DFT results

When Fe5 La1 P3 (Pnma) is calculated with r²SCAN, the maximum local moment m_max is 3.02 Bohr magnetons, the Js is 0.00 T and the modulus of the electron spin polarization P(EF) is 0.00 %.
When F3 Nb1 (Ibam) is calculated with r²SCAN, the maximum local moment m_max is 0.97 Bohr magnetons, the Js is 0.00 T and the ferromagnetic stabilization energy relative to the lowest competing magnetic order is -9.1 meV per magnetic atom.
We ran r²SCAN on Ca5CAs2 (P21/c) and found that its maximum local moment m_max is 0.11 Bohr magnetons.
We ran r2SCAN+U on B2 Fe1 O6 V1 (R32) and found that its maximum local moment m_max is 4.05 Bohr magnetons, its Js is 0.00 T and its ferromagnetic stabilization energy relative to the lowest competing magnetic order is -62 meV per magnetic atom.
We ran r²SCAN on YCr2Se4 (I41/amd) and found that its maximum local moment m_max is 3.30 Bohr magnetons, its Js is 0.52 T, its modulus of the electron spin polarization P(EF) is 100 % and its ferromagnetic stabilization energy relative to the lowest competing magnetic order is 24 meV per magnetic atom.
We ran r2SCAN+U on KNa2Tl5Co4W4O20 (P1) and found that its maximum local moment m_max is 2.48 Bohr magnetons, its Js is 0.00 T and its ferromagnetic stabilization energy relative to the lowest competing magnetic order is -51 meV per magnetic atom.
When Co1 F7 Sn1 (P-1) is calculated with r2SCAN+U+rVV10, the maximum local moment m_max is 2.98 Bohr magnetons.
We ran PBEsol on Mg3Co2Ru (P-3m1) and found that its maximum local moment m_max is 1.21 Bohr magnetons, its Js is 0.00 T, its modulus of the electron spin polarization P(EF) is 0.00 % and its ferromagnetic stabilization energy relative to the lowest competing magnetic order is -14 meV per magnetic atom.
We ran r2SCAN+rVV10 on Co1 Rh1 Te6 Zr1 (P2_1/m) (remark: the magnetic order is undecided) and found that its maximum local moment m_max is 0.82 Bohr magnetons, its Js is 0.02 T, its modulus of the electron spin polarization P(EF) is 39 % and its ferromagnetic stabilization energy relative to the lowest competing magnetic order is 0.0 meV per magnetic atom.
When Ru2SiO6 (P42/mnm) is calculated with r²SCAN, the maximum local moment m_max is 0.94 Bohr magnetons, the Js is 0.00 T and the ferromagnetic stabilization energy relative to the lowest competing magnetic order is -92 meV per magnetic atom.
We ran r2SCAN+U on Cl7 Fe2 Fr1 (P-1) and found that its maximum local moment m_max is 3.99 Bohr magnetons, its Js is 0.00 T and its ferromagnetic stabilization energy relative to the lowest competing magnetic order is -19 meV per magnetic atom.
When Fe2Ga2VO8 (P21/m) is calculated with r2SCAN+U, the maximum local moment m_max is 3.96 Bohr magnetons, the Js is 0.00 T and the ferromagnetic stabilization energy relative to the lowest competing magnetic order is -87 meV per magnetic atom.